Computed values

Within r²SCAN+rVV10 on rescaled r²SCAN geometries, a Nᵢ center in hexagonal VSi₂ [No. 180] (N₂ partial pressure of 1 bar, provided no compound precipitates) (remark: not checked against measurements) is found to have a base-10 logarithm of the solid solubility of nitrogen at 100 °C in atoms per matrix atom of -27.3, a base-10 logarithm of the solid solubility of nitrogen at 400 °C in atoms per matrix atom of -17.3 and a base-10 logarithm of the solid solubility of nitrogen at 800 °C in atoms per matrix atom of -12.6.
Within RPBE on rescaled r²SCAN geometries, one nitrogen atom captured by a single vacancy in hexagonal Os [No. 194] (equilibrium vacancies, 1 bar N₂, compound formation excluded) (remark: not checked against measurements) is found to have a base-10 logarithm of the solid solubility of nitrogen at 100 °C in atoms per matrix atom of -65.2, a base-10 logarithm of the solid solubility of nitrogen at 400 °C in atoms per matrix atom of -38.0 and a base-10 logarithm of the solid solubility of nitrogen at 800 °C in atoms per matrix atom of -25.3.
Within r²SCAN+rVV10 on rescaled r²SCAN geometries, a Nᵢ center in hexagonal Ti₂AlC [No. 194] (N₂ partial pressure of 1 bar, provided no compound precipitates) (remark: not checked against measurements; beyond the dilute limit, so only a formal value) is found to have a base-10 logarithm of the solid solubility of nitrogen at 100 °C in atoms per matrix atom of 16.4, a base-10 logarithm of the solid solubility of nitrogen at 400 °C in atoms per matrix atom of 6.8 and a base-10 logarithm of the solid solubility of nitrogen at 800 °C in atoms per matrix atom of 2.5.